First-principles data

[r2SCAN meta-GGA] Ba2BiVO6 in Cmc2_1, #36: 5p-projected electron count per Ba site in the occupied bands = 5.9, occupied Ba 5p band centre relative to the VBM = -10.76 eV, 6s-projected electron count per Bi site in the occupied bands = 1.7, occupied Bi 6s band centre relative to the VBM = -8.14 eV, 6p-projected electron count per Bi site in the occupied bands = 1.5, occupied Bi 6p band centre relative to the VBM = -2.87 eV
[r2SCAN meta-GGA] VRhAs in Pnma, #62: 4p-projected electron count per As site in the occupied bands = 3.7, occupied As 4p band centre relative to the VBM = -5.07 eV
[r2SCAN meta-GGA] Li2EuYF8 in I-4, #82: 2p-projected electron count per F site in the occupied bands = 5.6, occupied F 2p band centre relative to the VBM = -2.56 eV
[r2SCAN meta-GGA] Pd7SnGe2 in I4/mmm, #139: 4s-projected electron count per Ge site in the occupied bands = 1.4, Ge 4s-band center vs. EF (occupied states) = -9.61 eV, 4p-projected electron count per Ge site in the occupied bands = 2.7, Ge 4p-band center vs. EF (occupied states) = -4.31 eV
[r2SCAN meta-GGA] ZrNb5C5 in C2/m: 4d-projected electron count per Zr site in the occupied bands = 2.9, 4d-projected electron count per Nb site in the occupied bands = 3.9, Nb 4d-band center vs. EF (occupied states) = -3.53 eV, 2p-projected electron count per C site in the occupied bands = 3.2, C 2p-band center vs. EF (occupied states) = -4.14 eV
[r2SCAN meta-GGA] Sc2Ni3PtGa2 in P3m1, #156: 3d-projected electron count per Sc site in the occupied bands = 1.8, Sc 3d-band center vs. EF (occupied states) = -2.25 eV, 3d-projected electron count per Ni site in the occupied bands = 8.9, Ni 3d-band center vs. EF (occupied states) = -1.79 eV, 5d-projected electron count per Pt site in the occupied bands = 9.0, Pt 5d-band center vs. EF (occupied states) = -3.83 eV
[r2SCAN meta-GGA] La5Sc4Ga4 in I4/m, #87: 4s-projected electron count per Ga site in the occupied bands = 1.2, Ga 4s-band center vs. EF (occupied states) = -5.98 eV, 4p-projected electron count per Ga site in the occupied bands = 2.5, Ga 4p-band center vs. EF (occupied states) = -1.31 eV
[r2SCAN+U] MgMnInO4 in P4_122, #91: 2p-projected electron count per O site in the occupied bands = 5.1, occupied O 2p band centre relative to the VBM = -3.44 eV
[r2SCAN+U] ScCrTeO6 in P-31c, #163: 5p-projected electron count per Te site in the occupied bands = 1.2, occupied Te 5p band centre relative to the VBM = -6.29 eV, 2p-projected electron count per O site in the occupied bands = 5.0, occupied O 2p band centre relative to the VBM = -3.38 eV
[r2SCAN meta-GGA] ordered CuInTe0.5S1.5 in C2, #5: 3d-projected electron count per Cu site in the occupied bands = 9.8, occupied Cu 3d band centre relative to the VBM = -1.84 eV, 5s-projected electron count per In site in the occupied bands = 1.0, occupied In 5s band centre relative to the VBM = -6.80 eV, 5p-projected electron count per In site in the occupied bands = 1.6, 5s-projected electron count per Te site in the occupied bands = 1.7
[r2SCAN meta-GGA] La3MnPd12 in P4/mmm: 5d-projected electron count per La site in the occupied bands = 2.2, La 5d-band center vs. EF (occupied states) = -2.96 eV, 4f-projected electron count per La site in the occupied bands = 0.3, La 4f-band center vs. EF (occupied states) = -2.39 eV, 3d-projected electron count per Mn site in the occupied bands = 5.4, Mn 3d-band center vs. EF (occupied states) = -2.98 eV
[r2SCAN+rVV10] HgAlCl4 in P-1, #2: 5d-projected electron count per Hg site in the occupied bands = 10, occupied Hg 5d band centre relative to the VBM = -5.04 eV, 3p-projected electron count per Al site in the occupied bands = 1.5, 3p-projected electron count per Cl site in the occupied bands = 5.5, occupied Cl 3p band centre relative to the VBM = -2.01 eV